First-principles data

When C12H13CdCl2N5 (P-1) is calculated with r2SCAN+rVV10, the mean Bader effective charge Q_B of Cd is 1.22 e, the mean Bader effective charge Q_B of C is 0.28 e, the mean Bader effective charge Q_B of N is -0.84 e, the mean Bader effective charge Q_B of H is 0.08 e and the mean Bader effective charge Q_B of Cl is -0.68 e.

When Ru2Y (P63/mmc) is calculated with r2SCAN meta-GGA, the mean Bader effective charge Q_B of Y is 1.61 e and the mean Bader effective charge Q_B of Ru is -0.81 e.

When Er4Ni2InGe4 (C2/m) is calculated with r2SCAN meta-GGA, the mean Bader effective charge Q_B of Er is 1.52 e, the mean Bader effective charge Q_B of Ni is -0.57 e, the mean Bader effective charge Q_B of In is -0.50 e and the mean Bader effective charge Q_B of Ge is -1.11 e.

We ran r2SCAN+rVV10 on ordered Ba0.75Ca0.25I2 (Cm) and found that its mean Bader effective charge Q_B of Ba is 1.52 e, its mean Bader effective charge Q_B of Ca is 1.54 e and its mean Bader effective charge Q_B of I is -0.76 e.